The reaction InH3* → In vacancy + InH3(g) at a top In atom (originally bonded to 6 F) on InF<sub>3</sub>(01-12) slab (1.17 nm² cell) was studied in RPBE//r2SCAN+rVV10 (remark: not checked against measurements; a state may be metastable), where its energy cost of releasing the etch product from the surface into the gas phase equals 2.26 eV.
The reaction Hf(TMEDA)* + 4 F* → Hf vacancy + HfF4(TMEDA)(g) (TMEDA = tetramethylethylenediamine) at a top Hf atom (originally bonded to 6 F) on HfF4(100) (1.52 nm² cell) was studied in HSE06-D3(BJ)//r2SCAN+rVV10 (remark: not checked against measurements), where its energy cost of releasing the etch product from the surface into the gas phase equals 2.96 eV.
Within ωB97M-V//r2SCAN+rVV10, the reaction Al(py)* + 3 F* → Al vacancy + AlF3(py)(g) (py = pyridine) at a top Al atom (originally bonded to 3 F and 3 O) on fluorinated α-Al<sub>2</sub>O<sub>3</sub>(0001) with 10.2×10¹⁴ F/cm² (in a rebuilt form of the surface, 1.37 nm² cell) (remark: not checked against measurements; a state may be metastable; the starting site has a lower form; the surface has many rebuilt forms, and lower ones may exist) is found to have an energy cost of releasing the etch product from the surface into the gas phase of 5.12 eV.
The reaction HfCl* + 3 F* → Hf vacancy + HfF3Cl(g) at a top Hf atom (originally bonded to 5 F and 1 O) on amorphous HfO2 with 6.7 F per nm² (1.19 nm² cell) was studied in rev-vdW-DF2//r2SCAN+rVV10 (remark: not checked against measurements; one patch of a glass that a learned potential made; the surface is metastable, as it has a lower form), where its energy cost of releasing the etch product from the surface into the gas phase equals 3.36 eV.
The reaction Al(NMe2)3* → Al vacancy + Al(NMe2)3(g) at a top Al atom (originally bonded to 5 F) on amorphous form of AlF<sub>3</sub> (1.39 nm² cell) was studied in RPBE//r2SCAN+rVV10 (remark: not checked against measurements; one site of one small amorphous model), where its energy cost of releasing the etch product from the surface into the gas phase equals 1.44 eV.
The reaction Cu(N2H4)2* + 2 Cl* → Cu vacancy + CuCl2(N2H4)2(g) at a top Cu atom (originally bonded to 4 Cl) on CuCl<sub>2</sub>(001) slab (1.67 nm² cell) was studied in r2SCAN+rVV10 (remark: not checked against measurements; a lower magnetic state may exist; a state may be metastable), where its energy cost of releasing the etch product from the surface into the gas phase equals 2.89 eV.
The reaction Sc(PMe3)* + 3 F* → Sc vacancy + ScF3(PMe3)(g) at a top Sc atom (originally bonded to 5 F) on fivefold site of ScF<sub>3</sub>(100) (1.62 nm² cell) was studied in rev-vdW-DF2//r2SCAN+rVV10 (remark: not checked against measurements; the vacancy's form may be peculiar to r2SCAN+rVV10), where its energy cost of releasing the etch product from the surface into the gas phase equals 5.26 eV.
The reaction Ag(SMe2)* + Cl* → Ag vacancy + AgCl(SMe2)(g) at a top Ag atom (originally bonded to 4 Cl) on AgCl(100) slab (1.81 nm² cell) was studied in ωB97M-V//r2SCAN+rVV10 (remark: not checked against measurements; the whole slab distorted, so it may not be the real surface), where its energy cost of releasing the etch product from the surface into the gas phase equals 2.73 eV.
The reaction Cu(NH2)* → Cu vacancy + Cu(NH2)(g) at a top Cu atom (originally bonded to 3 Cl) on CuCl(110) slab (1.60 nm² cell) was studied in rev-vdW-DF2//r2SCAN+rVV10 (remark: not checked against measurements; the whole slab distorted, so it may not be the real surface), where its energy cost of releasing the etch product from the surface into the gas phase equals 3.19 eV.
Within r2SCAN+rVV10, the reaction Co(CH3CN)* + 2 Cl* → Co vacancy + CoCl2(CH3CN)(g) at a top Co atom (originally bonded to 5 Cl) on CoCl2(10-14) (1.49 nm² cell) (remark: not checked against measurements) is found to have an energy cost of releasing the etch product from the surface into the gas phase of 2.66 eV.
The reaction ZrI3* + F* → Zr vacancy + ZrFI3(g) at a top Zr atom (originally bonded to already come out onto the surface, 6.4 Å from its site, and has 6 F) on ZrO<sub>2</sub>(-111) (monoclinic, fluorinated surface, 18.0 F/nm²) (in a rebuilt form of the surface, 1.33 nm² cell) was studied in HSE06-D3(BJ)//r2SCAN+rVV10 (remark: not checked against measurements; the surface has many rebuilt forms, and lower ones may exist; the surface is metastable, as it has a lower form), where its energy cost of releasing the etch product from the surface into the gas phase equals 2.57 eV.
Within HSE06-D3(BJ)//r2SCAN+rVV10, the reaction ZnCl2(THF)* + 2 H* (on O) → Zn vacancy holding 2 H + ZnCl2(THF)(g) at a top Zn atom (originally bonded to 3 O) on bare wurtzite ZnO(10-10) (1.34 nm² cell) (remark: not checked against measurements; a state may be metastable) is found to have an energy cost of releasing the etch product from the surface into the gas phase of 3.24 eV.
Within r2SCAN+rVV10, the reaction Sn(PMe3)2* + 4 F* → Sn vacancy + SnF4(PMe3)2(g) at a top Sn atom (originally bonded to 6 F) on SnF<sub>4</sub>(001) slab (1.65 nm² cell) (remark: not checked against measurements; a state may be metastable) is found to have an energy cost of releasing the etch product from the surface into the gas phase of 4.11 eV.
The reaction Ti(HCOO)4* + 4 H* (on O) → Ti vacancy holding 4 H + Ti(HCOO)4(g) at a top Ti atom (originally bonded to 5 O) on clean TiO<sub>2</sub>(110) (rutile) (1.15 nm² cell) was studied in ωB97M-V//r2SCAN+rVV10 (remark: not checked against measurements; a state may be metastable; sensitive to the slab's thickness), where its energy cost of releasing the etch product from the surface into the gas phase equals 3.74 eV.
Within RPBE//r2SCAN+rVV10, the reaction Zr(CO)* + 4 F* → Zr vacancy + ZrF4(CO)(g) at a top Zr atom (originally bonded to 6 F) on (100) face of β-ZrF<sub>4</sub> (1.54 nm² cell) (remark: not checked against measurements) is found to have an energy cost of releasing the etch product from the surface into the gas phase of 0.40 eV.
Within ωB97M-V//r2SCAN+rVV10, the reaction Ca(acac)2* → Ca vacancy + Ca(acac)2(g) at a top Ca atom (originally bonded to 7 F) on CaF<sub>2</sub>(111) slab (1.52 nm² cell) (remark: not checked against measurements; crowded by its periodic images) is found to have an energy cost of releasing the etch product from the surface into the gas phase of 4.61 eV.
Within HSE06-D3(BJ)//r2SCAN+rVV10, the reaction Ga(CH3)2* + F* → Ga vacancy + GaF(CH3)2(g) at a top Ga atom (originally bonded to 3 F and 2 O) on fluorinated β-Ga<sub>2</sub>O<sub>3</sub>(010) with 11.6×10¹⁴ F/cm² (1.37 nm² cell) (remark: not checked against measurements; a state may be metastable; the surface is metastable, as it has a lower form) is found to have an energy cost of releasing the etch product from the surface into the gas phase of 3.13 eV.
The reaction InCl3* → In vacancy + InCl3(g) at a top In atom (originally bonded to 3 O and 3 F) on fluorinated bixbyite In2O3(111), with 3.4 F per nm² (1.78 nm² cell) was studied in r2SCAN+rVV10 (remark: not checked against measurements; a state may be metastable), where its energy cost of releasing the etch product from the surface into the gas phase equals 5.78 eV.
The reaction Ni(acnac)2* + 2 H* (on O) → Ni vacancy holding 2 H + Ni(acnac)2(g) (acnac = 4-iminopent-2-en-2-olate) at a top Ni atom (originally bonded to 5 O) on clean NiO(100) surface (1.38 nm² cell) was studied in r2SCAN+rVV10 (remark: not checked against measurements), where its energy cost of releasing the etch product from the surface into the gas phase equals 2.73 eV.
Within r2SCAN+rVV10, the reaction Ga(NH3)* + 3 F* → Ga vacancy + GaF3(NH3)(g) at a top Ga atom (originally bonded to 5 F) on GaF3(01-12) at its fivefold site (2.01 nm² cell) (remark: not checked against measurements) is found to have an energy cost of releasing the etch product from the surface into the gas phase of 5.57 eV.
Within rev-vdW-DF2//r2SCAN+rVV10, the reaction Co(CO)3* → Co(CO)3(g) at the added Co atom (originally bonded to 3 Co) on Co(0001) (one adatom) (1.31 nm² cell) (remark: not checked against measurements; a state may be metastable) is found to have an energy cost of releasing the etch product from the surface into the gas phase of 3.51 eV.
Within HSE06-D3(BJ)//r2SCAN+rVV10, the reaction ZnBr* + F* → Zn vacancy + ZnFBr(g) at a top Zn atom (originally bonded to 5 F) on ZnF<sub>2</sub>(110) slab (1.65 nm² cell) (remark: not checked against measurements) is found to have an energy cost of releasing the etch product from the surface into the gas phase of 3.17 eV.
The reaction Al(Me2amd)3* → Al vacancy + Al(Me2amd)3(g) (Me2amd = N,N'-dimethylacetamidinate) at a top Al atom (originally bonded to 4 F and 2 O) on amorphous form of AlOF (in a rebuilt form of the surface, 1.39 nm² cell) was studied in r2SCAN+rVV10 (remark: not checked against measurements; a state may be metastable; one site of one small amorphous model), where its energy cost of releasing the etch product from the surface into the gas phase equals 3.94 eV.
Within r2SCAN+rVV10, the reaction La(acac)3* + 3 H* (on O) → La vacancy holding 3 H + La(acac)3(g) at a top La atom (originally bonded to 6 O) on hexagonal La<sub>2</sub>O<sub>3</sub>(0001) with no adsorbed species (1.20 nm² cell) (remark: not checked against measurements; a state may be metastable; crowded by its periodic images) is found to have an energy cost of releasing the etch product from the surface into the gas phase of 4.53 eV.